DFT results

- monoclinic BiSrO3: WC (remark: doubtful: it includes the strain energy of another functional's geometry) E_f -1.90 eV atom⁻¹
- ScB4N5 (space group R3m): HSEsol theoretical Eg^dir 3.307 eV
- Cr2MnTe4 (space group C2/m): PBEsol E_f -0.13 eV atom⁻¹
- MgGe2WO5 (space group P3m1), at a pressure of 0.5 GPa: r²SCAN+rVV10 average volume per atom 13.8 Å3/atom
- MgPbSSe (space group P3m1): PBE+D3(BJ) theoretical Eg^dir 0.463 eV
- CoAgSi2As2 (space group R3m): MACE-MPA-0 (machine-learned potential) E_f 0.10 eV atom⁻¹
- GaZnNi2 (space group Pmm2), uniaxial strain ∥ [001]: -0.75%: PBE maximum distance from Ga to its first-shell neighbors 3.037 angstrom, strain averaged over the two transverse directions 0.404 %
- GeSnO2 (space group P4mm): rev-vdW-DF2 D_calc 5.762 g cm⁻³, mean NN distance 2.141 angstrom, a 3.727 angstrom, cell length c 18.53 angstrom, average Ge-site bond length (4 nearest neighbors) 2.114 angstrom
- WSe2, freestanding sheet: PBEsol ionisation energy 5.26 eV
- ordered Sc0.8In0.2N (space group R-3m), uniaxial strain ∥ [11-20]: -0.75%: PBEsol hole effective mass (harmonic mean over directions) 0.381 m₀, E(ε) − E(0) 0.806 meV per atom, uniaxial tensile stress (negative in compression) -2.827 GPa
- WNI, freestanding sheet, lattice parameters set to WNBr values: PBEsol DOS near EF (about ±0.2 eV) 0.392 states/eV per atom
- CdHgS2 (space group P3m1), +2.4% biaxial strain in the (10-10) plane: LDA E(ε) − E(0) 6.981 meV per atom, avg. in-plane stress (+ = tension) 2.005 GPa
- MoSiC2 (space group P-4m2): MACE-MPA-0 (machine-learned potential) average volume per atom 11.6 Å3/atom
- ordered Ta0.5Nb0.5P (space group Imm2), (010) biaxial strain, ε = +1.2%: SevenNet-0 (machine-learned potential) E(ε) − E(0) 3.488 meV per atom, avg. in-plane stress (+ = tension) 2.835 GPa
- Mo3TaS8 (space group Imm2), (010) biaxial strain, ε = -0.75%: rev-vdW-DF2 average volume per atom 17.9 Å3/atom
- Sn3Pd5Au4 (space group P3m1), lattice parameters set to Au4Cu5Sn3 values: PBEsol mean NN distance 2.722 angstrom, average Pd-site bond length (14 nearest neighbors) 2.946 angstrom